When ZrCu6Si2 in P4/mmm is calculated with r²SCAN, the reflectivity at 450 nm is 51 %, the reflectivity at 550 nm is 47 %, the reflectivity at 633 nm is 52 % and the reflectivity at 650 nm is 56 %.
When the Sc-Zr-Ga compound ScZr<sub>2</sub>Ga<sub>9</sub> in P4/mmm, tetragonal is calculated with r²SCAN, the reflectivity at 450 nm is 63 %, the reflectivity at 550 nm is 59 %, the reflectivity at 633 nm is 57 % and the reflectivity at 650 nm is 57 %.
When Y2Cu3Zn4Al in P-4m2 is calculated with r²SCAN, the reflectivity at 450 nm is 42 %, the reflectivity at 550 nm is 66 %, the reflectivity at 633 nm is 76 % and the reflectivity at 650 nm is 77 %.
We ran r²SCAN on hafnium zirconium bismuth phosphide (HfZr<sub>3</sub>Bi<sub>2</sub>P<sub>2</sub>) in P3m1, trigonal and found that its reflectivity at 450 nm is 45 %, its reflectivity at 550 nm is 47 %, its reflectivity at 633 nm is 48 % and its reflectivity at 650 nm is 48 %.
We ran r²SCAN on the Y-Zr-Cu compound YZrCu in Cmcm, orthorhombic and found that its reflectivity at 450 nm is 54 %, its reflectivity at 550 nm is 55 %, its reflectivity at 633 nm is 60 % and its reflectivity at 650 nm is 60 %.
When yttrium iridium sulfide (Y<sub>5</sub>IrS<sub>4</sub>) in I4/mmm, tetragonal is calculated with r²SCAN, the reflectivity at 450 nm is 34 %, the reflectivity at 550 nm is 25 %, the reflectivity at 633 nm is 39 % and the reflectivity at 650 nm is 41 %.
We ran r2SCAN+rVV10 on the Ba-Au-Zn-Bi compound Ba<sub>2</sub>Au<sub>3</sub>ZnBi<sub>4</sub> in P-4m2, tetragonal and found that its reflectivity at 450 nm is 50 %, its reflectivity at 550 nm is 50 %, its reflectivity at 633 nm is 51 % and its reflectivity at 650 nm is 52 %.
We ran r²SCAN on the Mg-Ir-Pt-In compound MgIrPtIn in F-43m, cubic and found that its reflectivity at 450 nm is 45 %, its reflectivity at 550 nm is 54 %, its reflectivity at 633 nm is 57 % and its reflectivity at 650 nm is 58 %.
We ran r²SCAN on La2Ru2GaSn in Cm and found that its reflectivity at 450 nm is 45 %, its reflectivity at 550 nm is 52 %, its reflectivity at 633 nm is 50 % and its reflectivity at 650 nm is 49 %.
When the Sc-Ni-Ga compound ScNi<sub>2</sub>Ga<sub>3</sub> in P6/mmm, hexagonal is calculated with r²SCAN, the reflectivity at 450 nm is 45 %, the reflectivity at 550 nm is 47 %, the reflectivity at 633 nm is 47 % and the reflectivity at 650 nm is 46 %.
We ran r²SCAN on Fe2TbSi2 in I4/mmm, #139 and found that its reflectivity at 450 nm is 39 %, its reflectivity at 550 nm is 45 %, its reflectivity at 633 nm is 46 % and its reflectivity at 650 nm is 47 %.
We ran r²SCAN on Sr3RhC4 in C2/m and found that its reflectivity at 450 nm is 28 %, its reflectivity at 550 nm is 29 %, its reflectivity at 633 nm is 27 % and its reflectivity at 650 nm is 27 %.
We ran r²SCAN on barium indium gallium silicide (Ba<sub>3</sub>InGaSi<sub>2</sub>) in Imm2, orthorhombic and found that its reflectivity at 450 nm is 44 %, its reflectivity at 550 nm is 41 %, its reflectivity at 633 nm is 41 % and its reflectivity at 650 nm is 41 %.
We ran r²SCAN on the Ca-Ag-Zn-Sn compound Ca<sub>2</sub>Ag<sub>3</sub>ZnSn<sub>4</sub> in P-4m2, tetragonal and found that its reflectivity at 450 nm is 55 %, its reflectivity at 550 nm is 49 %, its reflectivity at 633 nm is 50 % and its reflectivity at 650 nm is 52 %.
We ran r²SCAN on the Ca-Au-Sn compound Ca<sub>2</sub>Au<sub>8</sub>Sn in C2/m, monoclinic and found that its reflectivity at 450 nm is 61 %, its reflectivity at 550 nm is 69 %, its reflectivity at 633 nm is 70 % and its reflectivity at 650 nm is 71 %.
We ran r²SCAN on the Mg-Pd-Ga compound Mg<sub>3</sub>Pd<sub>2</sub>Ga<sub>9</sub> in Immm, orthorhombic and found that its reflectivity at 450 nm is 68 %, its reflectivity at 550 nm is 66 %, its reflectivity at 633 nm is 68 % and its reflectivity at 650 nm is 69 %.
We ran r²SCAN on the V-Mn-Ru compound V<sub>4</sub>Mn<sub>5</sub>Ru in P4/mmm, tetragonal and found that its reflectivity at 450 nm is 53 %, its reflectivity at 550 nm is 52 %, its reflectivity at 633 nm is 51 % and its reflectivity at 650 nm is 51 %.
We ran r2SCAN+rVV10 on KYCu2Sb2 in P-3m1 and found that its reflectivity at 450 nm is 40 %, its reflectivity at 550 nm is 40 %, its reflectivity at 633 nm is 45 % and its reflectivity at 650 nm is 45 %.
When cobalt copper germanide (Co<sub>2</sub>CuGe) in I4/mmm, tetragonal is calculated with r²SCAN, the reflectivity at 450 nm is 48 %, the reflectivity at 550 nm is 52 %, the reflectivity at 633 nm is 55 % and the reflectivity at 650 nm is 56 %.
When hafnium zirconium antimonide (HfZr<sub>2</sub>Sb<sub>2</sub>) in P4/mbm, tetragonal is calculated with r²SCAN, the reflectivity at 450 nm is 46 %, the reflectivity at 550 nm is 47 %, the reflectivity at 633 nm is 52 % and the reflectivity at 650 nm is 52 %.
When the Ta-W-Ru compound Ta<sub>5</sub>W<sub>4</sub>Ru in P4/mmm, tetragonal is calculated with r²SCAN, the reflectivity at 450 nm is 51 %, the reflectivity at 550 nm is 53 %, the reflectivity at 633 nm is 58 % and the reflectivity at 650 nm is 59 %.
When MgPt6Sb in P4/mmm is calculated with r²SCAN, the reflectivity at 450 nm is 59 %, the reflectivity at 550 nm is 67 %, the reflectivity at 633 nm is 60 % and the reflectivity at 650 nm is 60 %.
We ran r2SCAN+rVV10 on zirconium silicon telluride in P4/nmm, tetragonal and found that its reflectivity at 450 nm is 42 %, its reflectivity at 550 nm is 40 %, its reflectivity at 633 nm is 38 % and its reflectivity at 650 nm is 37 %.
When Zr<sub>6</sub>P<sub>2</sub>S in C2/m, monoclinic is calculated with r²SCAN, the reflectivity at 450 nm is 49 %, the reflectivity at 550 nm is 50 %, the reflectivity at 633 nm is 52 % and the reflectivity at 650 nm is 53 %.